Calculated properties

formula; space group; system; functional; result; experiment
chalcopyrite cadmium silicon arsenide; -; -; HSE06; "lattice parameter a 5.913 Å; lattice constant c 10.95 Å; ρ 5.037 g/cc; mean NN distance 2.435 Å; shortest Si–X distance (X in the first shell) 2.363 Å; longest center-to-vertex distance in the Si coordination polyhedron 2.363 Å"; a = 5.884, c = 10.882 Å (chalcopyrite, 298 K), density = 5.12 g/cm³ (chalcopyrite, 298 K, X-ray)
monoclinic ordered Mg₀.₅Cd₀.₅Te; Cm; -; HSE06; "lattice parameter a 15.05 Å; b-axis lattice constant 9.207 Å; lattice constant c 10.96 Å; ρ 4.713 g/cc; mean NN distance 2.808 Å; ∠(a, c) of the conventional cell 133.3 degrees"; -
K3CrO8; I-42m; -; PBEsol; "lattice parameter a 6.681 Å; lattice constant c 7.562 Å; ρ 2.925 g/cc; mean NN distance 1.783 Å"; a = 6.703, c = 7.632 Å (X-ray diffraction), density = 2.89 g/cm³ (tetragonal)
rock-salt YN; Fm-3m; -; r²SCAN; "lattice parameter a 4.896 Å; ρ 5.824 g/cc; mean NN distance 2.448 Å"; a = 4.877 Å (NaCl type, 296 K), density = 5.89 g/cm³ (X-ray density)
monoclinic TaCo₂; C2/m; -; PBEsol; "lattice parameter a 8.036 Å; b-axis lattice constant 3.733 Å; lattice constant c 5.105 Å; ρ 13.39 g/cc; mean NN distance 2.507 Å; ∠(a, c) of the conventional cell 104.5 degrees"; TaCo2 (α, MgZn2 type, P63/mmc): density = 12.73 g/cm³ (X-ray density, X-ray diffraction)
trigonal V₃NbAl₂N₂; P3m1; +1.5% (112̄0) biaxial strain; r²SCAN; "lattice parameter a 2.910 Å; lattice constant c 13.68 Å; ρ 5.489 g/cc; mean NN distance 2.217 Å; shortest V–X distance (X in the first shell) 2.002 Å; longest center-to-vertex distance in the V coordination polyhedron 2.033 Å"; -
rhombohedral Cd₄HgSe₂Te₃; R3m; +1.2% uniaxial deformation along [112̄0]; HSE06; "lattice parameter a 4.521 Å; lattice constant c 55.27 Å; ρ 6.013 g/cc; mean NN distance 2.737 Å; shortest Cd–X distance (X in the first shell) 2.665 Å; longest center-to-vertex distance in the Cd coordination polyhedron 2.847 Å"; -
monoclinic ordered Mg₀.₅Zn₀.₅O; Cm; +0.8% (001) biaxial strain; r²SCAN; "lattice parameter a 11.84 Å; b-axis lattice constant 3.290 Å; lattice constant c 7.563 Å; ρ 4.242 g/cc; mean NN distance 1.971 Å; shortest Zn–X distance (X in the first shell) 1.972 Å"; -